DFT results

MoCuAl2 in P4/mmm, indium at the aluminum position, 25% In doping; r2SCAN meta-GGA; c-axis lattice parameter: 3.576 Å; average bond length at the dopant site (12 nearest neighbors): 2.767 Å; change in average atomic volume: 6.211 %
Na3Ba3SbBi2 in P31m, lutetium at the barium position, substituted fraction x = 1/9; r2SCAN meta-GGA; c-axis lattice parameter: 5.077 Å; average bond length at the dopant site (15 nearest neighbors): 3.857 Å; change in average atomic volume: -3.250 %
Ba3SrNb2O9 in P-3m1; r2SCAN meta-GGA (remark: doubtful: two programs disagree under PBEsol); c-axis lattice parameter: 7.654 Å
Lu6WO12 in R-3, sulfur at the oxygen position (next to 4 Lu), 8.33% S doping; r2SCAN meta-GGA; c-axis lattice parameter: 9.365 Å; average bond length at the dopant site (4 nearest neighbors): 2.610 Å; change in average atomic volume: 7.845 %
chalcopyrite CuAlSe2, phosphorus at the copper position, substituted fraction x = 1/10; r2SCAN meta-GGA; c-axis lattice parameter: 11.02 Å; average bond length at the dopant site (4 nearest neighbors): 2.487 Å; change in average atomic volume: 1.223 %
scheelite-type LuVO4 in I41/a, Ge substituting for O, 1 in 16; r2SCAN meta-GGA; c-axis lattice parameter: 10.95 Å; average distance from the impurity site to its closest neighbour: 1.848 Å; change in average atomic volume: 5.927 %
CaB2SiO6 in R-3, S substituting for O, 16.7% S; r2SCAN meta-GGA; c-axis lattice parameter: 16.63 Å; average distance from the impurity site to its closest neighbour: 1.806 Å; change in average atomic volume: 15.28 %
orthorhombic CaCl2 in Pnnm, bismuth at the calcium position, substituted fraction x = 1/8; DFT (PBEsol); c-axis lattice parameter: 4.249 Å; average bond length at the dopant site (6 nearest neighbors): 2.909 Å
KNbO3 in P4mm, S substituting for O (next to 2 Nb), 1 in 24; r2SCAN meta-GGA; c-axis lattice parameter: 4.135 Å; average bond length at the dopant site (2 nearest neighbors): 2.335 Å; change in average atomic volume: 3.463 %
HgGe2S2 in R-3m, phosphorus at the sulfur position, substituted fraction x = 1/14; r2SCAN meta-GGA (remark: doubtful: two programs disagree under PBEsol); c-axis lattice parameter: 32.32 Å
Ti5V3Al2N6 in P3m1, Mn substituting for V (site 1 of 3), 16.7% Mn; r2SCAN meta-GGA (remark: doubtful: the cells may be in different spin or electronic states, so their differences needn't come from the stated change); c-axis lattice parameter: 23.12 Å; average bond length at the dopant site (6 nearest neighbors): 2.177 Å; change in average atomic volume: 1.111 %
BaCdSbF in P4/nmm, Si substituting for Sb, 25% Si; r2SCAN meta-GGA (remark: doubtful); c-axis lattice parameter: 9.916 Å
PbSnSe2 in R-3m, chlorine at the selenium position (next to 6 Pb), substituted fraction x = 1/16; r2SCAN meta-GGA (remark: doubtful); c-axis lattice parameter: 42.36 Å
LiHTe in Pmc21, P substituting for Te (site 2 of 2), 12.5% P; DFT (PBEsol); c-axis lattice parameter: 8.660 Å; average distance from the impurity site to its closest neighbour: 1.437 Å
AgAlO2 in P63/mmc, vanadium at the aluminum position, substituted fraction x = 1/8; r2SCAN meta-GGA (remark: doubtful); c-axis lattice parameter: 12.27 Å
PbSe2 in I4/mcm, Au substituting for Pb, 1 in 8; DFT (PBEsol); c-axis lattice parameter: 7.781 Å; average bond length at the dopant site (8 nearest neighbors): 3.076 Å; change in average atomic volume: -1.433 %